Computed values

Q: What does DFT-PBEsol give for Ti-substituted Pca2₁ HfO2, 18.8% of cation sites (stress-free boundary conditions, one quasirandom Hf26Ti6O64 simulation cell, whole-cell polarization switching that swaps polar and spacer layers) (remark: not checked against measurements)?
A: The switching barrier is 38.3 meV per formula unit, the energy of the reversed state relative to the start, with the dopants left in place is -5.0 meV per formula unit and the spontaneous polarization (half the charge switched along c) is 49.9 μC/cm².

Task: estimate the TASK result for substitutional tungsten (W_Ga) near the interface in an amorphous HfO2-on-InGa3Zn2O8 stack, both layers amorphous (z = 5.8 Å into amorphous InGa3Zn2O8, with z = 0 at interface 1) (remark: one site in one model; shallow levels aren't counted; includes a wider rearrangement of the stack).
Answer: stable charge with the Fermi level at the VBM of amorphous InGa3Zn2O8 3 e and stable charge with the Fermi level at the CBM of amorphous InGa3Zn2O8 2 e

Q: What does r²SCAN+rVV10 give for lone K atom on a substrate-free pristine 1T-TiS2 single layer (at the saddle point for penetration through the sheet)?
A: The deformation energy of the sheet is 4.55 eV.

Q: What does transition-state theory on optB88-vdW//r²SCAN+rVV10 give for the reaction O-H* + SiMe3(NEt2) → O-SiMe3* + HNEt2 (SiMe3(NEt2) = (diethylamino)trimethylsilane) on methylated amorphous SiO2 (a model of SiOCH), with 2.8 Si-CH3 and 1.4 OH per nm² (1.45 nm² cell, gas at 10 Pa) (remark: not checked against measurements; one patch of a glass that a learned potential made; the slab may have a lower form)?
A: The log10 of the rate constant of desorption of the gaseous product in s⁻¹ (250 °C) is 12.5.